Simulation summary

formula & system & theory & remark & energy of reaction per attached molecule starting from the unfunctionalised substrate and the gas (negative if downhill) [eV] \\
\hline
bare Ir(111) surface & ordered monolayer of the thiol C2H6S (R-SH → RS* + ½ H2, R = ethyl), coverage 3.93 molecules nm⁻², 1 per surface cell & BEEF-vdW on rev-vdW-DF2 geometries & not checked against measurements; a thicker slab probably binds a little more strongly & -1.40 \\